First-principles data

clean Ta(110) surface, Cl atom (in BCl2; bonded to B) of the adsorbed product of the step BCl3 → BCl2* + Cl*, coverage 0.81 per nm² | r2SCAN+rVV10 (remark: the product may have lower forms) | chlorine–boron bond length: 1.78 Å | z − z(top heavy atom of the adsorbate-free surface): 3.4 Å
clean W(110) surface, Cl atom (in BCl2; bonded to B, and to 2 W of the surface) of the adsorbed product of the step BCl3 → BCl2* + Cl*, coverage 0.88 per nm² | r2SCAN+rVV10 (remark: the product may have lower forms) | chlorine–boron bond length: 1.93 Å | d_min(Cl_ads–W_surf): 2.57 Å | distance from Cl to the farthest surface W atom bonded to it: 2.69 Å | z − z(top heavy atom of the adsorbate-free surface): 2.3 Å